Computed values

With r2SCAN+rVV10, we obtain for trigonal NbTiB2F2 [P3m1] a V/N of 10.6 Å³/atom.